Simulation summary

tetragonal PTO [P4mm], Ru_Ti center; DD-RSH-CAM; zero-phonon energy for hole capture at a centre of charge -1: 2.20 eV; Franck-Condon shift dFC for capture of a hole by a center of charge -1: 1.03 eV; mean phonon energy of the q → q + 1 hole-capture transition with q = -1: 72 meV; classical energy barrier for hole capture by multiphonon emission at charge -1: 0.33 eV; luminescence peak if a centre of charge -1 captures a hole radiatively: 1.17 eV; emission FWHM at 300 K for hole capture in charge state -1: 0.68 eV
rhombohedral molybdenum disulphide, As_Mo center; r2SCAN+rVV10 with HSE06 band edges (remark: this method missed its lab check on levels); 0–0 transition energy for electron capture starting from charge state 0: 1.13 eV; dFC (electron capture, initial charge state 0): 0.05 eV; emission FWHM at 300 K for electron capture in charge state 0: 0.12 eV
rutile tin dioxide [P4_2/mnm], Mo_Sn center; r2SCAN with HSE06 band edges; zero-phonon energy for hole capture at a centre of charge +1: 1.45 eV; Franck-Condon shift dFC for capture of a hole by a center of charge +1: 0.77 eV; mean phonon energy of the q → q + 1 hole-capture transition with q = +1: 75 meV; Huang–Rhys factor (lower bound) for hole capture in the +1 charge state: 10.2; classical energy barrier for hole capture by multiphonon emission at charge +1: 0.15 eV; emission FWHM at 300 K for hole capture in charge state +1: 0.60 eV
cubic indium(III) oxide, Mn_In center, Wyckoff position 24d, coordinated by 6 O at an average distance of 2.19 Å; r2SCAN with HSE06 band edges (remark: the carriers may be the host's own; a charge may not be stable; this method missed its lab check on levels); 0–0 transition energy for electron capture starting from charge state +2: 2.12 eV; dFC (electron capture, initial charge state +2): 0.70 eV; average phonon energy ⟨ħω⟩ for electron trapping at a defect of charge +2: 65 meV; lower-bound Huang-Rhys factor for capture of an electron by the defect with charge +2: 10.9; classical barrier for nonradiative electron capture in the +2 charge state: 0.71 eV; emission FWHM at 300 K for electron capture in charge state +2: 0.55 eV
ordered Ge0.25Si0.75 [P-4m2], Ta_i center, ordered alloy; DD-RSH-CAM (remark: a lower state may be missing; this method missed its lab check on levels); zero-phonon energy for hole capture at a centre of charge 0: 0.45 eV; Franck-Condon shift dFC for capture of a hole by a center of charge 0: 0.08 eV; luminescence peak if a centre of charge 0 captures a hole radiatively: 0.37 eV; emission FWHM at 300 K for hole capture in charge state 0: 0.15 eV
gallium phosphide, Mo_i center; r2SCAN with HSE06 band edges (remark: a lower state may be missing); 0–0 transition energy for electron capture starting from charge state +1: 1.30 eV; dFC (electron capture, initial charge state +1): 0.17 eV; average phonon energy ⟨ħω⟩ for electron trapping at a defect of charge +1: 31 meV; lower-bound Huang-Rhys factor for capture of an electron by the defect with charge +1: 5.4; classical barrier for nonradiative electron capture in the +1 charge state: 1.91 eV; emission FWHM at 300 K for electron capture in charge state +1: 0.23 eV
α-Si3N4 [P31c], Ag on Si's site, on the 6c site with 4 N neighbours at a mean 1.74 Å; DD-RSH-CAM; zero-phonon energy for hole capture at a centre of charge -3: 4.05 eV; Franck-Condon shift dFC for capture of a hole by a center of charge -3: 1.03 eV; mean phonon energy of the q → q + 1 hole-capture transition with q = -3: 74 meV; classical energy barrier for hole capture by multiphonon emission at charge -3: 2.20 eV; luminescence peak if a centre of charge -3 captures a hole radiatively: 3.02 eV; emission FWHM at 300 K for hole capture in charge state -3: 0.69 eV
2H-molybdenum diselenide, La_Mo center; DD-RSH-CAM (remark: the carriers may be the host's own; not converged with the cell's size; this method missed its lab check on levels); 0–0 transition energy for electron capture starting from charge state 0: 0.98 eV; dFC (electron capture, initial charge state 0): 0.03 eV; peak photon energy emitted if electron capture by the 0 charge state is radiative: 0.95 eV; emission FWHM at 300 K for electron capture in charge state 0: 0.09 eV
zinc-blende InP [F-43m], B on P's site; r2SCAN+rVV10 with HSE06 band edges; 0–0 transition energy for electron capture starting from charge state -1: 0.75 eV; dFC (electron capture, initial charge state -1): 0.16 eV; average phonon energy ⟨ħω⟩ for electron trapping at a defect of charge -1: 34 meV; lower-bound Huang-Rhys factor for capture of an electron by the defect with charge -1: 4.8; classical barrier for nonradiative electron capture in the -1 charge state: 0.52 eV; emission FWHM at 300 K for electron capture in charge state -1: 0.23 eV
cubic cadmium sulphide [F-43m], Ta_i center; DD-RSH-CAM (remark: a lower state may be missing; this method missed its lab check on levels); zero-phonon energy for hole capture at a centre of charge +3: 1.34 eV; Franck-Condon shift dFC for capture of a hole by a center of charge +3: 0.70 eV; mean phonon energy of the q → q + 1 hole-capture transition with q = +3: 38 meV; Huang–Rhys factor (lower bound) for hole capture in the +3 charge state: 18.4; classical energy barrier for hole capture by multiphonon emission at charge +3: 0.15 eV; luminescence peak if a centre of charge +3 captures a hole radiatively: 0.64 eV
baddeleyite (zirconium dioxide), Ti_i center; HSE06 (remark: a lower state may be missing; this method missed its lab check on levels); 0–0 transition energy for electron capture starting from charge state +4: 2.73 eV; dFC (electron capture, initial charge state +4): 1.18 eV; average phonon energy ⟨ħω⟩ for electron trapping at a defect of charge +4: 72 meV; lower-bound Huang-Rhys factor for capture of an electron by the defect with charge +4: 16.4; classical barrier for nonradiative electron capture in the +4 charge state: 0.51 eV; peak photon energy emitted if electron capture by the +4 charge state is radiative: 1.55 eV
diamond (carbon), Ti_C center; r2SCAN with HSE06 band edges (remark: this method missed its lab check on levels); zero-phonon energy for hole capture at a centre of charge -1: 4.24 eV; Franck-Condon shift dFC for capture of a hole by a center of charge -1: 0.17 eV; mean phonon energy of the q → q + 1 hole-capture transition with q = -1: 48 meV; classical energy barrier for hole capture by multiphonon emission at charge -1: 24.04 eV; emission FWHM at 300 K for hole capture in charge state -1: 0.25 eV
1T-hafnium disulfide, C_i center; DD-RSH-CAM (remark: a lower state may be missing; a charge may not be stable; this method missed its lab check on levels); zero-phonon energy for hole capture at a centre of charge -1: 1.05 eV; Franck-Condon shift dFC for capture of a hole by a center of charge -1: 0.70 eV; mean phonon energy of the q → q + 1 hole-capture transition with q = -1: 52 meV; classical energy barrier for hole capture by multiphonon emission at charge -1: 0.05 eV
ordered In0.125Al0.875N [Cm], Pb_In center, ordered alloy; DD-RSH-CAM (remark: a charge may not be stable; this method missed its lab check on levels); zero-phonon energy for hole capture at a centre of charge 0: 4.10 eV; Franck-Condon shift dFC for capture of a hole by a center of charge 0: 0.87 eV; mean phonon energy of the q → q + 1 hole-capture transition with q = 0: 75 meV; Huang–Rhys factor (lower bound) for hole capture in the 0 charge state: 11.6; classical energy barrier for hole capture by multiphonon emission at charge 0: 3.00 eV; luminescence peak if a centre of charge 0 captures a hole radiatively: 3.23 eV
ZnTe [F-43m], interstitial Mg; r2SCAN+rVV10 with HSE06 band edges (remark: a lower state may be missing; the guest may have taken a host atom's site); 0–0 transition energy for electron capture starting from charge state +1: 1.20 eV; dFC (electron capture, initial charge state +1): 0.19 eV; average phonon energy ⟨ħω⟩ for electron trapping at a defect of charge +1: 19 meV; lower-bound Huang-Rhys factor for capture of an electron by the defect with charge +1: 9.8; classical barrier for nonradiative electron capture in the +1 charge state: 1.34 eV; emission FWHM at 300 K for electron capture in charge state +1: 0.24 eV
aluminum antimonide, B_i center; r2SCAN+rVV10 with HSE06 band edges (remark: a lower state may be missing; the guest may have taken a host atom's site; a charge may not be stable); 0–0 transition energy for electron capture starting from charge state +1: 0.92 eV; dFC (electron capture, initial charge state +1): 0.76 eV
alpha-gallium(III) oxide [R-3c], Ta_i center; r2SCAN with HSE06 band edges (remark: a lower state may be missing; an unsure finite-size correction); zero-phonon energy for hole capture at a centre of charge +3: 3.12 eV; Franck-Condon shift dFC for capture of a hole by a center of charge +3: 1.10 eV; mean phonon energy of the q → q + 1 hole-capture transition with q = +3: 63 meV; Huang–Rhys factor (lower bound) for hole capture in the +3 charge state: 17.5; classical energy barrier for hole capture by multiphonon emission at charge +3: 0.93 eV; emission FWHM at 300 K for hole capture in charge state +3: 0.68 eV
B-Nb2O5 [C2/c], interstitial Zn; DD-RSH-CAM (remark: a lower state may be missing; this method missed its lab check on levels); zero-phonon energy for hole capture at a centre of charge +1: 4.31 eV; Franck-Condon shift dFC for capture of a hole by a center of charge +1: 0.93 eV; mean phonon energy of the q → q + 1 hole-capture transition with q = +1: 91 meV; Huang–Rhys factor (lower bound) for hole capture in the +1 charge state: 10.1; classical energy barrier for hole capture by multiphonon emission at charge +1: 3.09 eV; luminescence peak if a centre of charge +1 captures a hole radiatively: 3.38 eV
α-arsenic tritelluride, Ru_As center, 4i Wyckoff site, 6 Te neighbours, mean distance 2.87 Å; DD-RSH-CAM (remark: this method missed its lab check on levels); 0–0 transition energy for electron capture starting from charge state 0: 0.37 eV; dFC (electron capture, initial charge state 0): 0.07 eV; peak photon energy emitted if electron capture by the 0 charge state is radiative: 0.30 eV; emission FWHM at 300 K for electron capture in charge state 0: 0.14 eV
ordered Hf0.5Zr0.5O2 [P2_1], Ti_Hf center, ordered alloy; DD-RSH-CAM (remark: this method missed its lab check on levels); zero-phonon energy for hole capture at a centre of charge -1: 4.16 eV; Franck-Condon shift dFC for capture of a hole by a center of charge -1: 1.21 eV; mean phonon energy of the q → q + 1 hole-capture transition with q = -1: 69 meV; Huang–Rhys factor (lower bound) for hole capture in the -1 charge state: 17.6; classical energy barrier for hole capture by multiphonon emission at charge -1: 1.79 eV; luminescence peak if a centre of charge -1 captures a hole radiatively: 2.95 eV
HfO2 [Pca21], Ce on Hf's site; HSE06 (remark: not checked against measurements); zero-phonon energy for hole capture at a centre of charge -1: 3.54 eV; Franck-Condon shift dFC for capture of a hole by a center of charge -1: 1.00 eV; mean phonon energy of the q → q + 1 hole-capture transition with q = -1: 75 meV; Huang–Rhys factor (lower bound) for hole capture in the -1 charge state: 13.4; classical energy barrier for hole capture by multiphonon emission at charge -1: 1.61 eV; luminescence peak if a centre of charge -1 captures a hole radiatively: 2.54 eV
B20 ruthenium monosilicide, Cr_i center; HSE06 (remark: an unsure finite-size correction; a lower state may be missing; a charge may not be stable; this method missed its lab check on levels); 0–0 transition energy for electron capture starting from charge state +3: 0.48 eV; dFC (electron capture, initial charge state +3): 0.08 eV; average phonon energy ⟨ħω⟩ for electron trapping at a defect of charge +3: 25 meV; lower-bound Huang-Rhys factor for capture of an electron by the defect with charge +3: 3.2; classical barrier for nonradiative electron capture in the +3 charge state: 0.49 eV; peak photon energy emitted if electron capture by the +3 charge state is radiative: 0.40 eV
GaAl7N8 [Cm], Na on Ga's site, an ordered alloy; DD-RSH-CAM; 0–0 transition energy for electron capture starting from charge state -1: 3.48 eV; dFC (electron capture, initial charge state -1): 0.77 eV; average phonon energy ⟨ħω⟩ for electron trapping at a defect of charge -1: 78 meV; lower-bound Huang-Rhys factor for capture of an electron by the defect with charge -1: 9.9; classical barrier for nonradiative electron capture in the -1 charge state: 2.39 eV; peak photon energy emitted if electron capture by the -1 charge state is radiative: 2.71 eV
bixbyite yttria, B_i center; DD-RSH-CAM (remark: a lower state may be missing; a charge may not be stable; this method missed its lab check on levels); zero-phonon energy for hole capture at a centre of charge +2: 5.07 eV; Franck-Condon shift dFC for capture of a hole by a center of charge +2: 1.08 eV; mean phonon energy of the q → q + 1 hole-capture transition with q = +2: 56 meV; Huang–Rhys factor (lower bound) for hole capture in the +2 charge state: 19.3; classical energy barrier for hole capture by multiphonon emission at charge +2: 3.71 eV; luminescence peak if a centre of charge +2 captures a hole radiatively: 4.00 eV
rutile magnesium fluoride [P4_2/mnm], As_F center; HSE06; zero-phonon energy for hole capture at a centre of charge +1: 4.81 eV; Franck-Condon shift dFC for capture of a hole by a center of charge +1: 2.66 eV; mean phonon energy of the q → q + 1 hole-capture transition with q = +1: 39 meV; Huang–Rhys factor (lower bound) for hole capture in the +1 charge state: 67.8; classical energy barrier for hole capture by multiphonon emission at charge +1: 0.44 eV; luminescence peak if a centre of charge +1 captures a hole radiatively: 2.16 eV
tetragonal BTO [P4mm], Mo_Ti center; r2SCAN with HSE06 band edges + a polaron self-interaction correction (remark: the perfect host is probably unstable at 0 K); zero-phonon energy for hole capture at a centre of charge +1: 2.46 eV; Franck-Condon shift dFC for capture of a hole by a center of charge +1: 0.87 eV; mean phonon energy of the q → q + 1 hole-capture transition with q = +1: 77 meV; Huang–Rhys factor (lower bound) for hole capture in the +1 charge state: 11.4; classical energy barrier for hole capture by multiphonon emission at charge +1: 0.73 eV; emission FWHM at 300 K for hole capture in charge state +1: 0.64 eV
cristobalite-like GeSe2 [I-42d], H on Se's site; DD-RSH-CAM (remark: a charge may not be stable; this method missed its lab check on levels); 0–0 transition energy for electron capture starting from charge state 0: 1.65 eV; dFC (electron capture, initial charge state 0): 0.60 eV; average phonon energy ⟨ħω⟩ for electron trapping at a defect of charge 0: 20 meV; lower-bound Huang-Rhys factor for capture of an electron by the defect with charge 0: 30.4; classical barrier for nonradiative electron capture in the 0 charge state: 0.46 eV; peak photon energy emitted if electron capture by the 0 charge state is radiative: 1.05 eV
aluminum arsenide, Pb_Al center; DD-RSH-CAM (remark: a lower state may be missing; this method missed its lab check on levels); zero-phonon energy for hole capture at a centre of charge 0: 1.72 eV; Franck-Condon shift dFC for capture of a hole by a center of charge 0: 0.21 eV; mean phonon energy of the q → q + 1 hole-capture transition with q = 0: 35 meV; Huang–Rhys factor (lower bound) for hole capture in the 0 charge state: 5.9; classical energy barrier for hole capture by multiphonon emission at charge 0: 2.78 eV; luminescence peak if a centre of charge 0 captures a hole radiatively: 1.52 eV
PZT 50/50 [R3m], Zn_Pb center, at the 3a Wyckoff position with 9 O nearest neighbours, average distance 2.77 Å; r2SCAN with HSE06 band edges (remark: may be too deep; the carriers may be the host's own; a charge may not be stable); zero-phonon energy for hole capture at a centre of charge -2: 3.00 eV; Franck-Condon shift dFC for capture of a hole by a center of charge -2: 1.27 eV; mean phonon energy of the q → q + 1 hole-capture transition with q = -2: 31 meV; Huang–Rhys factor (lower bound) for hole capture in the -2 charge state: 41.6; classical energy barrier for hole capture by multiphonon emission at charge -2: 0.59 eV; emission FWHM at 300 K for hole capture in charge state -2: 0.64 eV
zircon-type ZrSiO4, Ar_i center; r2SCAN with HSE06 band edges (remark: the carriers may be the host's own; a lower state may be missing; the guest may have taken a host atom's site); 0–0 transition energy for electron capture starting from charge state +2: 4.48 eV; dFC (electron capture, initial charge state +2): 3.54 eV
ceria (cerium dioxide), Mg_Ce center; r2SCAN with HSE06 band edges; 0–0 transition energy for electron capture starting from charge state +1: 2.44 eV; dFC (electron capture, initial charge state +1): 0.78 eV; average phonon energy ⟨ħω⟩ for electron trapping at a defect of charge +1: 72 meV; lower-bound Huang-Rhys factor for capture of an electron by the defect with charge +1: 10.8; classical barrier for nonradiative electron capture in the +1 charge state: 0.88 eV; emission FWHM at 300 K for electron capture in charge state +1: 0.60 eV
rutile GeO2 [P42/mnm], B on O's site; r2SCAN with HSE06 band edges (remark: an unsure finite-size correction; a charge may not be stable); zero-phonon energy for hole capture at a centre of charge +3: 1.93 eV; Franck-Condon shift dFC for capture of a hole by a center of charge +3: 2.31 eV; mean phonon energy of the q → q + 1 hole-capture transition with q = +3: 38 meV; Huang–Rhys factor (lower bound) for hole capture in the +3 charge state: 60.4; classical energy barrier for hole capture by multiphonon emission at charge +3: 0.02 eV